Calculations on a parallel bilayer of MoS2 sliding from AbA BcB to AbA CaC stacking (at -4% biaxial strain, sites lettered from the bottom, anions in capitals) with rev-vdW-DF2 (remark: not checked against measurements; this method probably binds layers somewhat too strongly) yield an energy per unit area required to separate the layers of 23.09 meV/Å^2, an activation energy for interlayer sliding of 13.51 meV per unit cell and an area-normalized sliding barrier of 1.691 meV/Å^2.

Calculations on a 6-layer stack of WSe2 in AbA BcB AbA BcB CaC AbA stacking (sites lettered from the bottom, anions in capitals) with rev-vdW-DF2 (remark: not checked against measurements; sensitive to the choice of valence shells) yield an interlayer binding energy per unit area per interface of 22.49 meV/Å^2.